Simulation summary

SnAu2Ag4In5 in Cm; GGA-PBE; DOS within ~0.4 eV of EF 0.323 states/eV per atom
Ta3 V1 in Fm-3m; GGA-PBEsol; DOS within ~0.4 eV of EF 1.401 states/eV per atom; unscreened plasma energy averaged over polarisation directions 8.243 eV; orientationally averaged ρλ figure of merit 4.105 10⁻¹⁶ Ω m²; enthalpy of mixing ΔH_mix with respect to pure Im-3m vanadium and Im-3m tantalum 48.72 meV atom⁻¹
D022 TiAl₃ in I4/mmm; r²SCAN; DOS within ~0.4 eV of EF 0.411 states/eV per atom
AlB2 in P6/mmm, Fe substituting for Al, 1 in 8; r²SCAN; DOS within ~0.4 eV of EF 0.158 states/eV per atom
HgBa2CuO4 in P4/mmm, neutral O vacancy (5-fold site), 32-atom cell; LDA; DOS within ~0.4 eV of EF 0.124 states/eV per atom
WVS2Se2 in P3m1, neutral O interstitial, 24-atom cell; PBE+D3(BJ) (remark: doubtful); DOS within ~0.4 eV of EF 0.259 states/eV per atom; spin polarization P close to the Fermi level -3.26 %
Mo1 S3 Se1 Ti1 in P3m1; GFN1-xTB (tight binding) (remark: doubtful: it relaxed to a cell whose proportions differ from the given one's by over 8%); DOS within ~0.4 eV of EF 0.569 states/eV per atom
Mo1 S4 Ta1 in P-6m2, rhenium on the molybdenum site, 1 in 4; r2SCAN+rVV10; DOS within ~0.4 eV of EF 0.388 states/eV per atom
Hf2ZrTiN4 in P2/m; SCAN; DOS within ~0.4 eV of EF 0.364 states/eV per atom
C1 Hf2 N2 Zr1 in P3m1; BLYP; DOS within ~0.4 eV of EF 0.285 states/eV per atom
Ag5 Cd4 Mg1 in P4/mmm, palladium on the silver site (site 2 of 3), 20% Pd; GGA-PBE; DOS within ~0.4 eV of EF 0.285 states/eV per atom
Pd1 Se1 in P-3m1, neutral vacancy on the palladium sublattice, 36-atom cell; optB88-vdW; DOS within ~0.4 eV of EF 0.571 states/eV per atom
Si4Ge3C in P-43m; GGA-PBE; DOS within ~0.4 eV of EF 0.100 states/eV per atom
HfTaNb2C4 in P4/mmm; GGA-PBEsol (remark: doubtful); DOS within ~0.4 eV of EF 0.327 states/eV per atom
TaWSe2Te2 in P3m1, Bi substituting for Se (next to 3 Ta), under +2% of biaxial strain in the (0001) plane, 1 in 8; LDA; DOS within ~0.4 eV of EF 0.428 states/eV per atom
Ir1 Pt1 in R-3m, neutral vacancy on the iridium sublattice, 32-atom cell; optB88-vdW; DOS within ~0.4 eV of EF 1.326 states/eV per atom